First-principles data

| formula | space group | case | theory | remark | result |
|---|---|---|---|---|---|
| amorphous In-Ga-Zn-O (In:Ga:Zn = 4:1:1) | - | O atom (bonded to 2 In and 1 Ga; 2.73 Å from the defect) at an O vacancy (charge +2; the missing O was bonded to 4 In; nearest metals In at 2.0 Å, In at 2.3 Å, In at 2.5 Å, In at 2.6 Å and In at 3.1 Å) | HSE06 on r2SCAN geometries | such values missed their lab check; a learned potential made the glass; includes a lasting rearrangement of the glass | quadrupole coupling C_Q of ¹⁷O 3.13 MHz |
| near-interface arsenic vacancy in the HfO2/Ga-terminated GaAs(001) stack | - | depth 4.7 Å into GaAs from interface 1 (top cation-terminated GaAs(001)/HfO2 interface), bonded to 4 Ga | TASK | one site in one model; the defect moves or rebonds away from this site; not converged with the cell's size; the same calculation in HSE06 missed its lab check | transition level above valence band of GaAs (-1/-3) 0.91 eV |
| H solute diffusion in the bcc Nb lattice | - | - | PBEsol | the same calculation in r2SCAN missed its lab check | energy of the substitutional H above the most stable state of H there 2.51 eV; energy of the interstitial H above the most stable state of H there 0.00 eV |
| β-Ga2O3 (C2/m) with I on 5.56% of the O sites (3.2×10²¹ cm⁻³) | - | periodic array of neutral dopants, site beside 3 Ga (1 of them tetrahedral), at the undoped r2SCAN lattice, no spin-orbit coupling | HSE06 on r2SCAN geometries | not checked against measurements | spectral weight kept by the unfolded band (at the Fermi surface) 64 %; share of the band on I (at the Fermi surface) 2.3 %; share of the band on the replaced atom before doping (at the Fermi surface) 3.2 % |
| a single Fe adatom on bare α-quartz SiO2(0001), closed by siloxane bridges | - | - | transition-state theory on rev-vdW-DF2 | the same calculation in r2SCAN+rVV10 missed its lab check on barriers; the prefactor is assumed, and may be tenfold off; only a scale, as the barrier is under 3 kT | rate per path of hopping in the easiest direction (25 °C) 4.8e+11 s⁻¹; rate per path of hopping in the easiest direction (100 °C) 1e+12 s⁻¹; rate per path of hopping in the easiest direction (250 °C) 2.5e+12 s⁻¹; rate per path of hopping in the easiest direction (400 °C) 4.5e+12 s⁻¹ |
| amorphous In-Zn oxide (In:Zn = 1:2) | - | In atom (bonded to 6 O; 2.82 Å from the defect) at interstitial H (charge -1; as a hydroxyl; nearest metals Zn at 2.3 Å, Zn at 2.4 Å, In at 2.8 Å, Zn at 3.0 Å and In at 3.0 Å) | HSE06 on r2SCAN geometries | such values missed their lab check, which had only other elements; a learned potential made the glass; it may ionize in a larger cell; metals trap two of the electrons, and in HSE06 such forms are almost never as stable as charge +1 | quadrupole coupling C_Q of ¹¹⁵In 200 MHz |
| Ge-substituted AlAs (F-43m, 1.56% Ge occupancy on the As site, 3.4×10²⁰ cm⁻³) | - | periodic dopants in charge state q = 0, undoped lattice parameters from r2SCAN, w/o SOC | LAK on r2SCAN geometries | not checked against measurements; its carriers are neither clearly free nor bound; the valence band edge is ill-defined | calculated mean energy of the majority-spin impurity band in the gap (above the valence band edge) 0.06 eV; calculated bottom of the majority-spin impurity band in the gap (above the valence band edge) 0.02 eV; calculated top of the majority-spin impurity band in the gap (above the valence band edge) 0.13 eV; filling of the majority-spin impurity band in the gap 87 %; share on Ge of the majority-spin impurity band in the gap 16 %; share on Ge's neighbors of the majority-spin impurity band in the gap 9 % |
| monoclinic HfO2 | P21/c | N on O's site next to interstitial Cu, charge -1, spin 1/2, on the O site with 4 Hf at a mean 2.20 Å, about C1 symmetry, nucleus: Hf with 7 O at 2.03 to 2.29 Å, 4.3 Å from the atom with the most spin | DD-PBE0 on HSE06 geometries | hardly checked against measurements for such a metal; this charge is never the stable one; the orbital term is left out, and may be large; the isotropic part lacks core polarization | isotropic ¹⁷⁷Hf hyperfine coupling a 39.7 MHz; axial ¹⁷⁷Hf hyperfine coupling b (A∥ = a + 2b) 1.25 MHz |
| unmodified iridium (111) | - | ordered monolayer of the thiol C6H5F9S (R-SH → RS* + ½ H2, R = 1H,1H,2H,2H-perfluorohexyl), grafting density 2.62 molecules/nm², 1 per simulation cell | r2SCAN+rVV10 on rev-vdW-DF2 geometries | not checked against measurements | work function of the uncoated surface 5.65 eV |
| the reaction MoCp(CO)2(NO)* → Mo(cyclo[CCHCHCHCH])(CO)2(NO)* + H* on Mo(321) precovered with 10.8 NH per nm² | - | 1.67 nm² cell | RPBE//rev-vdW-DF2 | the barrier may be far too high, as the path may not begin at the reactant's lowest pose; it binds differently on the clean surface | energy of the transition state less that on the clean surface, both relative to the gas 3.72 eV |
| m-zirconia | - | Ge-N pair (Ge_Zr–N_O), most stable geometry for each charge state | HSE06 | its two charges lie on unlike sites or axes; it may have changed its form; not checked against measurements | transition level above the valence band top at -2% biaxial strain in the (001) plane (+1/-1) 2.233 eV |
| zinc blende SiGe | - | P-O pair (P_Ge–O_i), an ordered alloy, charge -1, C2v symmetry, local vibrational mode: the 7th highest of 8, in a phonon gap | r2SCAN | - | share of the mode's kinetic energy (on the defect's P) 0.49; share of the mode's kinetic energy (on a Si 1.72 Å from the defect's O, the higher in share of 2 such) 0.10; share of the mode's kinetic energy (on a Si 1.72 Å from the defect's O, the lower in share of 2 such) 0.10; share of the mode's kinetic energy (on the defect's O) 0.03; angle of the motion from a ⟨110⟩ direction (for the defect's P) 1 degrees |
| argutite (germanium dioxide) | - | Cu on the Ge site, charge +1, spin 2, about C2v symmetry, nucleus: Cu with 6 O at 1.90 to 1.98 Å, part of the defect and with the most spin | PBEsol on HSE06 geometries | not checked against measurements; not a gapped ground state in this method; the sign means little, as η is near 1 | quadrupole coupling eQVzz/h of ⁶³Cu 0.39 MHz |
| gas-phase dissociative electron attachment e⁻ + Ta(NtBu)(NH2) → Ta(NtBu)⁻ + NH2 | - | - | CCSD(T)//ωB97X-D3(BJ) | not checked against measurements; spin-contaminated | thermochemical threshold energy at 0 K 3.60 eV |
| diamond-cubic Ge | Fd-3m | Si on Ge's site next to interstitial H, at the measured lattice, charge 0, spin 1/2, about C3v symmetry, nucleus: Ge with 4 Ge at 2.44 to 2.45 Å, 5.91 Å from the atom with the most spin, mean of 3 alike | r2SCAN on HSE06 geometries | this charge is never the stable one; probably depends on the cell's size; the isotropic part lacks core polarization | isotropic ⁷³Ge hyperfine coupling a -19.8 MHz; axial ⁷³Ge hyperfine coupling b (A∥ = a + 2b) -0.53 MHz |
| As substituting for the C atom at a dangling-bond site (three Si back bonds) near the interface between SiO2 and the polar faces of 4H-SiC | - | in the 4H-SiC, 1.0 Å away from interface 2 with SiO2, C face (000-1) | TASK | one site in one model; shallow levels aren't counted | stable charge across the gap of 4H-SiC 0.00 e |
| acetic acid adsorbed on GaAs(110), with one OH on each top Ga and one H on each top As | - | 0.74 intact molecules per nm² | HSE06-D3//r2SCAN+rVV10 | not checked against measurements; the surface is metastable, as it has a lower form | adsorption energy (negative if bound) -0.92 eV |
| amorphous In-Ga-Zn-O (In:Ga:Zn = 3:1:1) | - | O atom (bonded to 3 In and 1 Zn at 2.01 to 2.18 Å), quenched sample no. 6, free of defects | LAK on r2SCAN geometries | such values missed their lab check; a learned potential made the glass | quadrupole coupling C_Q of ¹⁷O -1.80 MHz |
| monoclinic gallium oxide | - | C-Si pair (C_O–Si_Ga), charge 0, spin 1/2, on the Ga site with 4 O at a mean 1.84 Å and the O site with 3 Ga at a mean 1.87 Å, about C1 symmetry, nucleus: O with 1 Si at 1.68 Å and 2 Ga at 2.05 to 2.15 Å, 2.81 Å from the atom with the most spin | HSE06 | - | net p spin on the atom (in its PAW sphere) 0.010 electrons |
| silicon–carbon bond scission by the OH⁻ ion in water for SiC or SiCO modeled as the cluster SiF3-CH2CH2SiH3 | - | with 3 extra explicit water molecules and 1 M etchant, via an associative route | ωB97M-V/SMD//B3LYP-D4 | this method missed its lab check; no saddle was found, so a constrained structure stands in for it | Gibbs energy of the first transition state relative to the separated reactants (Si-O forms and H transfer, 25 °C) 35.6 kJ/mol |
| clean (100) surface of TiN | - | C atom (bonded to 3 F and C; one of 2 alike) of intact adsorbed hexafluoroacetylacetone (enol), surface coverage 0.86 nm⁻² | PBEsol ΔSCF on r2SCAN+rVV10 geometries | not checked against measurements; at best metastable, as a reacted form is lower | core-level C 1s binding-energy shift (relative to C bonded to 3 F and C in gaseous Hhfac, a mean over 2 such atoms, after adding the adsorbate-free surface's work function) -3.97 eV |
| cubic diamond (Fd-3m) with 3.12% substitution of C by As (dopant density 5.5×10²¹ cm⁻³) | - | periodic dopants in charge state q = 0, undoped lattice parameters from r2SCAN, w/o SOC | HSE06 on r2SCAN geometries | not checked against measurements | Fermi level above the conduction band edge (undoped host with as many electrons in jellium) 0.670 eV |
| non-crystalline ZrF4 | - | reaction Zr(CO)2* + 4 F* → Zr vacancy + ZrF4(CO)2(g) at a top Zr atom (originally bonded to 6 F), surface area of 1.39 nm² per cell | ωB97M-V//r2SCAN+rVV10 | not checked against measurements; one site of one small amorphous model | desorption energy of the etch product 3.10 eV |
| gas-phase dissociative electron attachment e⁻ + Ti(OMe)4(NHMe2) → Ti(OMe)3(NHMe2)⁻ + OCH3 | - | - | r2SCAN-D4//ωB97X-D3(BJ) | not checked against measurements; a ground state's spin is unsure | thermochemical threshold energy at 0 K 4.31 eV |
| Ga on Si's site near the interface of amorphous SiO2 on amorphous InGaZnO4 | - | 5.7 Å into the amorphous SiO2 from interface 1, at a site bonded to 4 O | HSE06 | one site in one model; this method missed its lab check | isotropic O-17 hyperfine coupling of the atom with the most spin (charge state 0) -45.7 MHz |
| gaseous Al2(NMe2)4(Me)2 in the saturated vapor over solid Al2(NMe2)4(Me)2 | - | molecular crystal, space group P21/c, 4 formula units per primitive cell, hypothetical packing copied from the Ga analogue, an ordered model of a disordered crystal | rev-vdW-DF2 | this method missed its lab check on differences between like compounds; melting and decomposition are ignored; this method overstates metal-organics' vapor pressures, on average over tenfold; this functional's sublimation energies depend on the pseudopotentials | mole fraction (at the temperature where the vapor pressure is 1 Torr) 1 |
| gas-phase protolysis Co(tmeda)Cl2 + CH3CH(CH3)OH → Co(CH3CH(CH3)O)(tmeda)Cl + HCl | - | tmeda: tetramethylethylenediamine | collision-limit rate theory on PBE0-D3(BJ)//ωB97X-D3(BJ) | the same calculation in ωB97M-V missed its lab check on rates; no saddle was found, and the real rate may be far lower | log10 of an upper bound on the rate constant in cm³ molecule⁻¹ s⁻¹ (100 °C, high-pressure limit) -24.3; log10 of an upper bound on the rate constant in cm³ molecule⁻¹ s⁻¹ (200 °C, high-pressure limit) -21.6; log10 of an upper bound on the rate constant in cm³ molecule⁻¹ s⁻¹ (300 °C, high-pressure limit) -19.8; log10 of an upper bound on the rate constant in cm³ molecule⁻¹ s⁻¹ (400 °C, high-pressure limit) -18.6 |
| alpha-Al2O3 | R-3c | Ge on Al's site next to Ge on Al's site, charge +1, spin 1/2, about C3 symmetry, nucleus: O with 2 Al at 1.85 to 1.88 Å and 1 Ge at 1.93 Å, 2.25 Å from the atom with the most spin, mean of 3 alike | r2SCAN on HSE06 geometries | this charge is never the stable one | net spin on the atom (in its Voronoi cell) 0.071 electrons |
| gas-phase conversion of Ru(CH3O)F4 to Ru(CH3O)2F3 via protonolysis by CH3OH with release of HF | - | - | ωB97X-D3(BJ) | a ground state's spin is unsure | reaction entropy at 298 K and 1 bar -36.3 J/(mol K); zero-point contribution to the reaction enthalpy -3.8 kJ/mol |
| gaseous SiCl2(OH2) | - | name: aquadichlorosilicon | G0W0@ωB97X-D3(BJ)//ωB97X-D3(BJ) | - | binding energy of occupied level 1 (counted from the highest, with levels of like energy grouped) 9.3 eV; binding energy of occupied level 2 (counted from the highest, with levels of like energy grouped) 11.3 eV; binding energy of occupied level 3 (counted from the highest, with levels of like energy grouped) 11.8 eV; binding energy of occupied level 4 (counted from the highest, with levels of like energy grouped) 12.1 eV; binding energy of occupied level 5 (counted from the highest, with levels of like energy grouped) 12.6 eV; binding energy of occupied level 6 (counted from the highest, with levels of like energy grouped) 13.5 eV |
| tantalum | Im-3m | free-standing 2.96 nm thick (111) film, 31-layer slab | r2SCAN | not checked against measurements; magnetic here, unlike the bulk, perhaps spuriously | excess energy over the bulk crystal (0 K) 0.223 eV/atom; excess energy per nominal surface area (0 K) 2.93 J/m² |
| the reaction Ti(CH3CH(CH3)O)4(g) + 2 Al(CH3)3(g) → TiAl(s) + Al(CH3CH(CH3)O)(CH3)2(g) + 5/6 CH3CH2CH3(g) + 13/6 CH3CHCH2(g) + 1/3 CH3CCH(g) + 3 CO(g) + 6 H2(g) | - | - | ωB97M(2) with measured sublimation enthalpies and rev-vdW-DF2's formation energy of the solid | the same calculation in ωB97M-V missed its lab check | reaction enthalpy at 298 K 8.61 eV |